Formula  Space group  Case  Functional  Calculated smallest direct gap [eV]  experiment
B<sub>3</sub>AlN<sub>4</sub>  Cm  -  SCAN0  3.877  -
AlSb  F-43m  uniaxial strain ε = -1% along [110]  PBEsol+D3(BJ)  1.728  unstrained AlSb (zincblende, F-43m): smallest direct gap = 2.32 eV (77 K, optical)
AuAlSe<sub>2</sub>  I-42d  lattice fixed to that of AgAlSe<sub>2</sub>  HISS  1.527  -
rhombohedral BaTiO3  R3m  +2.4% biaxial strain in the (0001) plane, other dimensions held  r2SCANh  4.375  unstrained BaTiO3 (P4mm): smallest direct gap = 3.05 eV (298 K, optical absorption)
Rb<sub>2</sub>Pt  Fm-3m  lattice fixed to that of Cs<sub>2</sub>Pt  LC-ωPBE  6.163  -
GaNbO4  I-4  +2% uniaxial strain along [110], other dimensions held  GW (G₀W₀@HSE06)  7.521  -
ordered Si<sub>0.5</sub>Ge<sub>0.5</sub>  P3m1  +4.5% biaxial strain in (0001), no Poisson relaxation  M05-2X  2.136  -
MgCd<sub>5</sub>S<sub>6</sub>  Cm  (010) plane strained biaxially by -3.6%  DD-RSH-CAM  2.958  -